Relaxed structures from a DFT study of the aqueous cleavage of the Si-C bond of Si(OH)3-CH3 (a cluster model of a low-k organosilicate) by F⁻; 4 further explicit waters

They can include metastable forms and fragments. Learned potentials proposed many of the starting structures.

The reactants' complex (1 C, 1 F, 14 H, 7 O and 1 Si atoms, charge -1, singlet), relaxed in B3LYP-D4 in a continuum of water:
24
pbc="F F F"
O 1.734 -0.116 0.094
Si 0.824 -0.713 -1.15
O -0.468 0.299 -1.414
O 0.265 -2.215 -0.788
C 1.872 -0.754 -2.664
F -1.19 -2.183 1.327
O -2.529 -0.18 0.268
O 0.287 -0.385 2.415
O -1.38 1.807 1.929
O -0.214 2.867 -0.398
H 1.32 -0.157 0.991
H -1.287 0.12 -0.871
H -0.309 -2.288 0.035
H 2.208 0.261 -2.929
H 2.764 -1.381 -2.508
H 1.308 -1.161 -3.518
H -2.294 0.555 0.879
H -2.129 -0.981 0.7
H -0.292 -1.143 2.101
H 0.693 -0.674 3.246
H -0.934 2.255 1.175
H -0.747 1.108 2.21
H -0.23 1.988 -0.845
H 0.726 3.07 -0.284

The products' complex (1 C, 1 F, 14 H, 7 O and 1 Si atoms, charge -1, singlet), relaxed in B3LYP-D4 in a continuum of water:
24
pbc="F F F"
O -1.492 -1.847 1.697
Si 0.093 -1.436 1.559
O 0.3 0.026 2.283
O 0.718 -1.568 0.114
C -0.704 1.948 -0.866
F 0.781 -2.502 2.594
O 2.638 -0.05 -0.776
O 2.158 1.717 1.22
O -0.856 -1.454 -1.979
O -3.008 -0.95 -0.395
H -3.113 0.011 -0.324
H 0.977 0.645 1.906
H 1.921 -0.677 -0.43
H 0.108 1.453 -1.415
H -1.55 2.131 -1.544
H -0.342 2.905 -0.461
H -0.224 -1.495 -1.192
H -2.093 -1.51 0.986
H 1.699 2.48 0.834
H 2.414 1.152 0.443
H 3.473 -0.529 -0.67
H -0.583 -0.671 -2.481
H -1.028 1.3 -0.04
H -2.286 -1.078 -1.065

An intermediate (1 C, 1 F, 14 H, 7 O and 1 Si atoms, charge -1, singlet), relaxed in B3LYP-D4 in a continuum of water:
24
pbc="F F F"
O 0.74 -1.441 0.449
Si -0.505 -0.612 1.265
O 0.662 0.257 2.246
O -1.185 -1.372 2.608
C -1.262 0.945 0.548
F -1.675 -1.613 0.221
O 2.09 2.192 1.034
O -1.723 -1.094 -2.398
O 2.321 0.296 -1.017
O 0.413 0.633 -3.045
H 0.401 -2.102 -0.171
H 1.283 -0.314 2.722
H -1.884 -1.995 2.366
H -2.36 0.872 0.505
H -0.907 1.086 -0.486
H -0.993 1.845 1.119
H 1.54 1.515 1.517
H 1.477 2.915 0.835
H -1.617 -1.946 -2.846
H -0.313 0.023 -2.79
H 1.821 -0.386 -0.51
H 2.313 1.067 -0.405
H 1.087 0.539 -2.333
H -1.724 -1.311 -1.435

An intermediate (1 C, 1 F, 14 H, 7 O and 1 Si atoms, charge -1, singlet), relaxed in B3LYP-D4 in a continuum of water:
24
pbc="F F F"
O 0.955 -0.414 -0.826
Si -0.189 -1.404 -0.495
O -0.285 -2.34 0.755
O -1.418 -1.603 -1.506
C -1.75 0.975 1.031
F 1.108 -2.37 2.636
O 0.673 1.343 -2.834
O 2.157 1.319 0.944
O -1.533 -0.035 -3.6
O 1.599 0.12 3.43
H -0.881 0.742 1.662
H 0.44 -2.348 1.702
H -1.468 -1.028 -2.337
H -1.412 1.354 0.056
H -2.358 1.747 1.525
H -2.368 0.075 0.892
H 0.818 0.731 -2.061
H 0.464 2.204 -2.441
H 1.735 0.687 0.318
H 1.988 0.93 1.83
H -1.344 -0.501 -4.43
H -0.742 0.545 -3.438
H 2.374 0.094 4.011
H 1.438 -0.822 3.176
